DFT results

When a surface Ga atom (bonded to 5 O; 1.7 Å below the adsorbate-free surface's top heavy atom) beside intact adsorbed HfCl4 on bare (010) face of beta-Ga2O3 (adsorbed at a surface density of 0.73 × 10¹⁴ per cm²) is calculated with HSE06 ΔSCF on r²SCAN+rVV10 geometries (remark: its lab check passed, but had no case like this; the surface is metastable, as it has a lower form; at best metastable, as a reacted form is lower; a bond of the surface opens), the XPS chemical shift of Ga 2p3/2 from the substrate component is 0.42 eV.